First-principles data

Calculations on orthorhombic GaMnS4Sc (Pnma, No. 62) (at 600 K) with r2SCAN meta-GGA yield a lattice thermal conductivity of 1.7 W m-1 K-1, a lattice thermal conductivity κ_l in the absence of isotopic disorder of 1.7 W m-1 K-1, a phonon thermal conductivity κ_ph in grains of size 100 nm of 1.3 W m-1 K-1, a phononic thermal diffusivity of 0.84 mm²/s, a constant-volume heat capacity of 1.96 MJ/(m³ K) and a heat-capacity-weighted anharmonic phonon linewidth as a percentage of frequency of 5.9.